Calculated properties

Task: estimate the r²SCAN+rVV10 result for AlN in the NaCl (B1) structure containing 12.5% calcium and 12.5% tin on the metal sites (0 GPa, Al₃₆Ca₆Sn₆N₄₈ quasirandom supercell, single configuration).
Answer: cell volume per cation 19.01 Å^3

Task: estimate the r²SCAN+rVV10 result for polar o-HfO₂ with 12.5% of the cations replaced by Y and 3.12% of the O sites left vacant as compensation ((001)-oriented film at +2% biaxial strain, single Hf₂₈Y₄O₆₂ special quasirandom structure, lowest unconstrained polarization-switching path found for 32 formula units).
Answer: transition-state cell volume normalized per cation site 34.87 Å^3 and calculated band gap (at the transition state) 4.17 eV

Task: estimate the r²SCAN+rVV10 result for Mn-substituted ZnO in the layered hexagonal phase, kept flat, with Mn at 25% cation-site occupancy (0 GPa, Zn₃₆Mn₁₂O₄₈ quasirandom supercell, single configuration).
Answer: cell volume per cation 23.05 Å^3, c-to-a ratio 1.285 and total spin magnetic moment per cell, from a ferromagnetic starting configuration 59.5 μ_B

Q: What does r²SCAN+rVV10 give for layered hexagonal (held flat) ZnO with Hf on 2.08% of the cation sites and compensating vacancies on 2.08% of the cation sites (stress-free, one quasi-random Zn46HfO48 cell)?
A: The cell volume per cation is 22.57 Å^3 and the c-to-a ratio is 1.318.

Q: What does r²SCAN+rVV10 give for the non-polar orthorhombic Pbcn phase of HfO₂ doped with magnesium on 3.12% of the cation sites, with compensating vacancies on 1.56% and uncompensated vacancies on 1.56% of the O sites (0 GPa, Hf₃₁MgO₆₂ quasirandom supercell, single configuration)?
A: The cell volume per cation is 36.20 Å^3.

Q: What does r²SCAN+rVV10 give for ferroelectric Pca21-phase Hf₀.₅Zr₀.₅O₂ with uncompensated V_O (3.12% of O sites) (biaxially strained (-2%) (001) film, single Hf₁₆Zr₁₆O₆₂ SQS, coherent polarization reversal, O-crossing path through Pbcm (cation planes traversed))?
A: The transition-state cell volume normalized per cation site is 31.97 Å^3 and the calculated band gap (at the transition state) is 2.08 eV.

Task: estimate the r²SCAN+rVV10 result for wurtzite ZnO:Sc with 12.5% cation-site substitution and 6.25% of cation sites vacant for charge compensation (0 GPa, Zn₃₉Sc₆O₄₈ quasirandom supercell, single configuration).
Answer: cell volume per cation 23.66 Å^3, c-to-a ratio 1.554 and mean wurtzite u value 0.4046

Task: estimate the r²SCAN+rVV10 result for polar o-Hf₀.₂₅Zr₀.₇₅O₂ with 12.5% of the cations replaced by Ga and 3.12% of the O sites left vacant as compensation (zero stress, one Zr₂₁Hf₇Ga₄O₆₂ SQS supercell, coherent switching, oxygen moving across the cation planes, Pbcm pathway) (remark: the polar phase is strongly distorted; includes an atom's hop to another site).
Answer: transition-state cell volume normalized per cation site 32.65 Å^3 and calculated band gap (at the transition state) 3.92 eV

Task: estimate the r²SCAN+rVV10 result for cation-codoped polar orthorhombic Hf₀.₅Zr₀.₅O₂ containing Al (6.25% of cation sites) and Ta (6.25% of cation sites) (Hf₁₄Zr₁₄Al₂Ta₂O₆₄ SQS supercell, one configuration, matched to the polar phase's (001) plane at -2% biaxial strain, own lowest-energy orientation).
Answer: cell volume per cation 33.18 Å^3 and (σ_xx + σ_yy)/2 with z along the plane normal, tensile positive 0.7 GPa

Q: What does r²SCAN+rVV10 give for cation-codoped polar orthorhombic HfO₂ containing Y (9.38% of cation sites) and V (9.38% of cation sites) (σ = 0, Hf₂₆Y₃V₃O₆₄ SQS (one configuration), homogeneous P reversal through P4_2/nmc)?
A: The transition-state cell volume normalized per cation site is 33.56 Å^3 and the calculated band gap (at the transition state) is 2.45 eV.

Task: estimate the r²SCAN+rVV10 result for polar o-ZrO₂ with 12.5% of the cations replaced by Sc and 3.12% of the O sites left vacant as compensation ((111) film, in-plane biaxial strain 0%, a single quasi-random Zr₂₈Sc₄O₆₂ configuration) (remark: the polar phase is strongly distorted).
Answer: cell volume per cation 33.84 Å^3, average polar distortion amplitude per anion, measured from the fluorite positions 0.212 angstrom and (σ_xx + σ_yy)/2 with z along the plane normal, tensile positive 0.4 GPa

Task: estimate the r²SCAN+rVV10 result for wurtzite AlN:Mg,Hf (12.5 cation% Mg, 12.5 cation% Hf, substituted as whole cation columns along c) (σ = 0, Al₃₆Mg₆Hf₆N₄₈ cell, lowest unconstrained +P → −P path found for 48 f.u.).
Answer: transition-state cell volume normalized per cation site 22.46 Å^3, c/a ratio in the transition-state geometry 1.550 and calculated band gap (at the transition state) 3.62 eV